Computed values

Sc5InN6 (C2/m, no. 12), +1% biaxial strain parallel to (100)
functional: PET-OMat-S (machine-learned potential)
energy relative to the unstrained cell: 2.958 meV/atom
mean in-plane stress, positive in tension: 4.005 GPa

TaNb5P6 (Imm2, no. 44), +1.2% biaxial strain parallel to (010)
functional: PET-OMAD-S (machine-learned potential)
energy relative to the unstrained cell: 3.524 meV/atom
mean in-plane stress, positive in tension: 3.031 GPa

Ge2SiN4 (P21/m, no. 11), +1% biaxial strain parallel to (001)
functional: MACE-MPA-0 (machine-learned potential)
energy relative to the unstrained cell: 2.522 meV/atom
mean in-plane stress, positive in tension: 3.335 GPa

KLaTi2O6 (P4/mmm, no. 123), +2% biaxial strain parallel to (001)
functional: LDA
energy relative to the unstrained cell: 10.74 meV/atom
mean in-plane stress, positive in tension: 7.550 GPa

La2Y2Lu2O9 (P3m1, no. 156), under uniaxial strain of +2.4% in the [0001] direction, other dimensions fixed
functional: PBE
energy relative to the unstrained cell: 3.985 meV/atom
uniaxial stress, positive in tension: 3.611 GPa

In3GaSe3S (P3m1, no. 156), +2.25% biaxial strain parallel to (0001)
functional: MACE-MPA-0+D3(BJ) (machine-learned potential)
energy relative to the unstrained cell: 8.114 meV/atom
mean in-plane stress, positive in tension: 1.950 GPa

PbSn4Te5 (I4/mmm, no. 139), +3% biaxial strain parallel to (100)
functional: PET-MAD-S 1.6 (machine-learned potential)
energy relative to the unstrained cell: 12.22 meV/atom
mean in-plane stress, positive in tension: 1.932 GPa

ordered GaAs0.8Sb0.2 (Cm, no. 8), under uniaxial strain of +4.5% in the [010] direction, other dimensions fixed
functional: PET-OMat-S (machine-learned potential)
energy relative to the unstrained cell: 16.00 meV/atom
uniaxial stress, positive in tension: 4.336 GPa

Ni3PtSi4 (Pm), +2.4% uniaxial strain along [001]
functional: PET-OMAD-S (machine-learned potential)
energy relative to the unstrained cell: 3.025 meV/atom
uniaxial stress, positive in tension: 3.243 GPa

CdZnSnO4 (Pmma, no. 51), +1.6% biaxial strain parallel to (001)
functional: PBE
energy relative to the unstrained cell: 3.572 meV/atom
mean in-plane stress, positive in tension: 2.728 GPa

β′-MoO3 (P21/c), -1% biaxial strain in the (001) plane
functional: PBEsol
energy relative to the unstrained cell: 0.806 meV/atom
mean in-plane stress, positive in tension: -0.983 GPa

39R-carborundum, (0001) plane strained biaxially by +4.5%, remaining dimensions unchanged
functional: PET-OMAD-S (machine-learned potential)
energy relative to the unstrained cell: 68.74 meV/atom
mean in-plane stress, positive in tension: 21.41 GPa